HSE06 predicts that rhombohedral Ti$_{3}$C$_{2}$ (R-3c, no. 167) has a formation energy per atom of -0.8 eV atom⁻¹.

PBEsol predicts that trigonal PbSrS$_{2}$O$_{8}$ (P-3m1, no. 164) has a formation energy per atom of -1.9 eV atom⁻¹.

r2SCAN+SOC predicts that monoclinic Hg$_{4}$ZnBeTeSe$_{5}$ (Cm, no. 8) (remark: doubtful: it includes the strain energy of another functional's geometry) has a formation energy per atom of -0.4 eV atom⁻¹.

LDA predicts that hexagonal PtY (P6$_{3}$/mmc, no. 194) (remark: doubtful: it includes the strain energy of another functional's geometry) has a formation energy per atom of -1.2 eV atom⁻¹. Experimentally, PtY (phase not stated) has a formation enthalpy of -208 kJ/mol (298 K, high temperature calorimetry).